DFT results

- monoclinic Ca4P8Sr (space group No. 12), P vacancy, site 4i at 0.45 0 0.34: HSE06 hybrid DFT transition level above valence band (+1/0) 1.84 eV, transition level below conduction band (+1/0) 0.03 eV
- monoclinic AlNbO8Sr4 (space group No. 14), Li incorporated on the Sr sublattice, site 4e at 0.21 0.22 0.55: r2SCAN with HSE06 band edges (remark: further charges may be stable) unpaired electrons (charge 0) 1, unpaired electrons (charge -1) 0.00
- ZnGaAlO4 (space group Imma), O vacancy, site 8i at 0.23 0.25 0.02: DD-RSH-CAM (remark: further charges may be stable) transition level above valence band (+2/+1) 4.16 eV, transition level below conduction band (+2/+1) 2.62 eV, transition level above valence band (+1/0) 4.25 eV, transition level below conduction band (+1/0) 2.53 eV
- orthorhombic Ba2S4Ti (space group No. 62), P incorporated on the S sublattice, site 4c at 0.19 0.25 0.4: r2SCAN+rVV10 with HSE06 band edges zero phonon line (electron capture at charge 0) 1.80 eV, relaxation energy (electron capture at charge 0) 0.53 eV, mean phonon energy (electron capture at charge 0) 27 meV, lower bound on the Huang Rhys factor (electron capture at charge 0) 19.4, classical barrier to nonradiative capture (electron capture at charge 0) 0.76 eV, emission peak if radiative (electron capture at charge 0) 1.27 eV
- (010) orthorhombic BiGeS5Sr2 surface (space group No. 36), top layer S, then S: r2SCAN+rVV10 surface energy 0.62 J/m²
- anhydrite II (CaO4S), C incorporated on the O sublattice, site 8f at 0 0.2 0.58, in the growth that favours it most: r2SCAN with HSE06 band edges formation energy with Fermi level at valence band top (charge +2) 0.48 eV, formation energy with Fermi level at valence band top (charge +1) 2.01 eV, formation energy with Fermi level at valence band top (charge 0) 5.01 eV, formation energy with Fermi level at valence band top (charge -1) 9.82 eV, formation energy with Fermi level at valence band top (charge -2) 15.55 eV
- (001) monoclinic Ga2MgO8V3 surface (space group No. 12), top layer Mg, then Ga, from the bulk band edges: HSE06 hybrid DFT ionization potential 4.42 eV
- (10-12) trigonal CaLa2Se3 surface (space group No. 164), top layer CaLa2Se3, then CaLa2Se3: r2SCAN+rVV10 surface energy 0.68 J/m²